Computed values

## α-cristobalite SiO2(101) with 4.9 single silanols per nm², band of the bend of CH bonded to two C and Ru (mixed with the C-C stretch of CH bonded to two C and Ru; the 4th highest in wavenumber of 6 such; 2 modes per cell) at the reacting site before the step O-Ru(C5H5)(CO)2* + H2O → O-Ru(OH)(CO)2* + CpH (earlier: RuCpEt(CO)2 binds at O-H and loses Et as C2H6), 1.6 nm² cell
GGA-PBEsol results
remark: such values missed their lab check in r2SCAN+rVV10
intensity-weighted harmonic frequency ΣI_iω_i/ΣI_i: 998 1/cm